Simulation summary

Formula & Symmetry & Method & Result \\
\hline
Yb4As3 & I-43d & r2SCAN+rVV10 & Yb 5d orbital occupancy per atom 1.7; Yb 4f orbital occupancy per atom 13.7; normalized first moment of the occupied Yb 4f projected density of states about E$_{F}$ -0.48 eV; As 4s orbital occupancy per atom 1.3; normalized first moment of the occupied As 4s projected density of states about E$_{F}$ -10.74 eV; As 4p orbital occupancy per atom 3.8 \\
BaMn$_{3}$P$_{4}$O$_{14}$ & P2$_{1}$/c, monoclinic & r2SCAN+U & Ba 5p orbital occupancy per atom 6.0; occupied Ba 5p band center relative to the valence band maximum -11.40 eV; Mn 3d orbital occupancy per atom 5.2; occupied Mn 3d band center relative to the valence band maximum -2.13 eV; P 3p orbital occupancy per atom 1.1; occupied P 3p band center relative to the valence band maximum -6.50 eV \\
In$_{2}$Rh$_{4}$YLa & P$\bar{6}$m2, hexagonal & DFT (r2SCAN) & La 5d orbital occupancy per atom 2.0; normalized first moment of the occupied La 5d projected density of states about E$_{F}$ -2.38 eV; La 4f orbital occupancy per atom 0.2; normalized first moment of the occupied La 4f projected density of states about E$_{F}$ -1.57 eV; Y 4d orbital occupancy per atom 1.9; normalized first moment of the occupied Y 4d projected density of states about E$_{F}$ -2.37 eV \\
Sr3Au & Pnma & DFT (r2SCAN) & Au 5d orbital occupancy per atom 9.9; normalized first moment of the occupied Au 5d projected density of states about E$_{F}$ -4.71 eV \\
Mn$_{4}$MoSiC & Cmc2$_{1}$, orthorhombic & DFT (r2SCAN) & Mo 4d orbital occupancy per atom 5.4; normalized first moment of the occupied Mo 4d projected density of states about E$_{F}$ -2.77 eV; Mn 3d orbital occupancy per atom 5.7; normalized first moment of the occupied Mn 3d projected density of states about E$_{F}$ -2.63 eV; Si 3p orbital occupancy per atom 3.2; normalized first moment of the occupied Si 3p projected density of states about E$_{F}$ -4.30 eV \\
NbMnRuAl & F-43m & DFT (r2SCAN) & Al 3p orbital occupancy per atom 2.4; normalized first moment of the occupied Al 3p projected density of states about E$_{F}$ -3.43 eV \\
BaPaPO2 & P4mm & DFT (r2SCAN) & Ba 5p orbital occupancy per atom 5.9; occupied Ba 5p band center relative to the valence band maximum -12.43 eV; Pa 6d orbital occupancy per atom 2.0; occupied Pa 6d band center relative to the valence band maximum -4.10 eV; Pa 5f orbital occupancy per atom 1.6; occupied Pa 5f band center relative to the valence band maximum -2.72 eV \\
Ru$_{2}$CaO$_{6}$ & P$\bar{3}$1m, trigonal & DFT (r2SCAN) & Ru 4d orbital occupancy per atom 5.5; occupied Ru 4d band center relative to the valence band maximum -4.25 eV; O 2p orbital occupancy per atom 4.9; occupied O 2p band center relative to the valence band maximum -3.41 eV \\
HfMnCuSe$_{4}$ & Imma, orthorhombic & DFT (r2SCAN) & Cu 3d orbital occupancy per atom 9.7; normalized first moment of the occupied Cu 3d projected density of states about E$_{F}$ -2.11 eV; Mn 3d orbital occupancy per atom 5.3; normalized first moment of the occupied Mn 3d projected density of states about E$_{F}$ -3.42 eV; Hf 5d orbital occupancy per atom 2.6; Se 4p orbital occupancy per atom 4.7 \\
Fr2ZrS3 & Cmcm & r2SCAN+rVV10 & Zr 4d orbital occupancy per atom 2.7; S 3p orbital occupancy per atom 4.9; occupied S 3p band center relative to the valence band maximum -1.48 eV \\
Mn$_{3}$GeC & Cmcm, orthorhombic & DFT (r2SCAN) & C 2p orbital occupancy per atom 3.5; normalized first moment of the occupied C 2p projected density of states about E$_{F}$ -4.98 eV \\
C$_{15}$H$_{13}$N$_{3}$O$_{2}$ & Pc, monoclinic & r2SCAN+rVV10 & C 2p orbital occupancy per atom 2.8; occupied C 2p band center relative to the valence band maximum -5.30 eV; H 1s orbital occupancy per atom 0.7; occupied H 1s band center relative to the valence band maximum -6.43 eV; O 2p orbital occupancy per atom 4.4; occupied O 2p band center relative to the valence band maximum -4.23 eV \\
Ag$_{3}$BrF$_{5}$ & C2/m, monoclinic & DFT (r2SCAN) & Ag 4d orbital occupancy per atom 9.4; normalized first moment of the occupied Ag 4d projected density of states about E$_{F}$ -2.92 eV; Br 4p orbital occupancy per atom 5.2; normalized first moment of the occupied Br 4p projected density of states about E$_{F}$ -2.69 eV; F 2p orbital occupancy per atom 5.6; normalized first moment of the occupied F 2p projected density of states about E$_{F}$ -3.59 eV \\
SnAlF$_{5}$ & Immm, orthorhombic & DFT (r2SCAN) & F 2p orbital occupancy per atom 5.7; occupied F 2p band center relative to the valence band maximum -4.14 eV \\
Sc$_{2}$GeBr$_{2}$ & R$\bar{3}$m, rhombohedral & r2SCAN+rVV10 & Br 4p orbital occupancy per atom 5.4; occupied Br 4p band center relative to the valence band maximum -4.56 eV \\
InZr$_{4}$C$_{2}$ & R$\bar{3}$m, rhombohedral & DFT (r2SCAN) & Zr 4d orbital occupancy per atom 2.9; normalized first moment of the occupied Zr 4d projected density of states about E$_{F}$ -2.26 eV; In 5s orbital occupancy per atom 1.2; normalized first moment of the occupied In 5s projected density of states about E$_{F}$ -5.31 eV; In 5p orbital occupancy per atom 2.2; normalized first moment of the occupied In 5p projected density of states about E$_{F}$ -2.32 eV \\